Simulation summary

compound  space group  system  method  result  experiment
ScCsSe2O8  P-3m1, No. 164  -  PBEsol0  computed Eg^dir 6.683 eV  -
Al2GaSe3  C2/m  on the lattice of Al2GaS3  revM06  computed Eg^dir 3.986 eV  -
RbGaP  C2/m, No. 12  -  LDA  computed Eg^dir 0.687 eV  -
tin(IV) selenide  P21/c, No. 14  -  PBE0  computed Eg^dir 3.111 eV  SnSe2 (CdI2 type, P-3m1): smallest direct gap 1.62 eV (single crystal, 300 K, forbidden direct transitions, optical absorption edge)
ScAgSe2  P-3m1, No. 164  (10-10) in-plane biaxial strain of +2.25%, no out-of-plane cell relaxation  HSE12  computed Eg^dir 2.758 eV  -
chlorine  Pbca, No. 61  at 2 gigapascals  HSE06+D3  computed Eg^dir 3.777 eV; hole effective mass (harmonic mean over directions) 2.644 m_e  -
carbon dioxide  Cmce, No. 64  at 4 gigapascals  SCAN0  computed Eg^dir 10.59 eV  -
Mg3Zn3S4Te2  P3m1  -  r2SCAN  computed Eg^dir 0.656 eV  -
AuCl3  P21/c  at 0.5 GPa  PBEsol+D3(BJ)  computed Eg^dir 1.117 eV  -
Li2ScInS4  P2221, No. 17  -  HSE06  computed Eg^dir 3.838 eV  -
Ti4O4TeS3  I4mm, No. 107  in the Zr4O4TeS3 lattice  HSE06+D3(BJ)  computed Eg^dir 0.827 eV; 50th-percentile optical transition energy 3.188 eV  -
HfSSe  P63mc, No. 186  uniaxial strain ε = +0.75% along [1-100]  HSE06  computed Eg^dir 2.376 eV  -
C11H6ClO3P  P-1, No. 2  at 3 gigapascals  PBE0  computed Eg^dir 3.945 eV  -
InGa5BP7  R3m, No. 160  -  GW (G0W0@HSE06)  computed Eg^dir 0.997 eV  -
Mg2Ta2O7  C2/m, No. 12  -  HSE06  computed Eg^dir 5.717 eV  -
GaScAl2N4  I-4m2, No. 119  -  M11  computed Eg^dir 8.654 eV  -